{"formula": "vitreous Ta2O5", "case": "one triplet O2 molecule", "xc": "transition-state theory on PBE0-D3(BJ) on r2SCAN+rVV10 geometries", "remark": "not checked against measurements; a learned potential made the glass; the search can miss sites where the gas takes an electron or reacts; uncertain by an order of magnitude or more; a real film may be far more permeable; in some cells the barrier is only a lower bound for its path, or one of the path's saddles is unconfirmed, so the barrier may be too low, or a lower path may be missing, or the gas only turns or shifts at the saddle, or the top is approximate, as no saddle converged", "log10 of the permeability in mol/(m s Pa) (dilute gas, 25 °C, median over 5 cells)": -57.6, "log10 of the permeability in mol/(m s Pa) (dilute gas, 200 °C, median over 5 cells)": -42.2, "log10 of the permeability in mol/(m s Pa) (dilute gas, 400 °C, median over 5 cells)": -34.3}
{"formula": "vitreous Hf2Si2O5N2", "case": "one H2 molecule", "xc": "transition-state theory on rev-vdW-DF2 on r2SCAN+rVV10 geometries", "remark": "not checked against measurements; a learned potential made the glass; uncertain by an order of magnitude or more; a real film may be far more permeable; in some cells what the saddle joins is unconfirmed, or the barrier is only a lower bound for its path", "log10 of the permeability in mol/(m s Pa) (dilute gas, 25 °C, median over 5 cells)": -33.6, "log10 of the permeability in mol/(m s Pa) (dilute gas, 200 °C, median over 5 cells)": -26.2, "log10 of the permeability in mol/(m s Pa) (dilute gas, 400 °C, median over 5 cells)": -22.4, "log10 of the permeability in mol/(m s Pa) (dilute gas, 900 °C, median over 5 cells)": -18.6}